{"formula": "La5C", "sg": "#166", "xc": "PET-OMAD-S (machine-learned potential)", "lowest zone-centre optic mode frequency (negative when imaginary) [cm-1]": -51.69}
{"formula": "La4S2TeSeH4", "sg": "#12", "case": "+1.5% equibiaxial strain in (010), other strain components zero", "xc": "PBEsol", "total (electronic + ionic) dielectric constant": 15.8}
{"formula": "In3BN2P2", "sg": "#115", "xc": "r2SCAN", "C33 [GPa]": 194.2, "C44 [GPa]": 75.95, "ν (Hill average)": 0.301, "empirical-model Hv [GPa]": 8.135, "speed of sound (longitudinal, polycrystalline) [km s⁻¹]": 5.866, "polycrystalline transverse sound velocity [km s⁻¹]": 3.128}
{"formula": "HfSeH2", "sg": "R-3m", "case": "-3% biaxial strain in the (0001) plane, other dimensions held", "xc": "DD-r2SCANH", "theoretical minimum vertical band gap [eV]": 1.663}
{"formula": "ZnLaYAl", "sg": "#216", "xc": "MS1", "formation energy from the elements [eV per atom]": -0.37}
{"formula": "Ca2CuAuO4", "sg": "#123", "xc": "r2SCAN", "density of states within about 0.2 eV of the Fermi energy [states/eV per atom]": 0.572}
{"formula": "LiInSnTe3Se", "sg": "#1", "xc": "HSE06", "formation energy from the elements [eV per atom]": -0.56}
{"formula": "CaTlO6Br", "sg": "#149", "xc": "PBEsol", "modulus of rigidity (Hill average) [GPa]": 34.83, "E_Hill [GPa]": 92.39, "C11 [GPa]": 184.2, "C12 [GPa]": 113.3, "C13 [GPa]": 43.60}
{"formula": "Sc2ZrAlC", "sg": "P4/mmm", "xc": "MS1", "formation energy from the elements [eV per atom]": -0.62}
{"formula": "Ca2MnN2", "sg": "#12", "xc": "r2SCAN", "mean atomic volume [A^3/atom]": 15.6}
{"formula": "Mg2SnGeP4", "sg": "I-4", "xc": "PET-OMAD-S (machine-learned potential)", "lowest zone-centre optic mode frequency (negative when imaginary) [cm-1]": 85.14}
{"formula": "Rh2Bi2SeS", "sg": "#4", "xc": "r2SCAN+SOC", "remark": "doubtful", "conduction-band effective mass [m₀]": 0.45}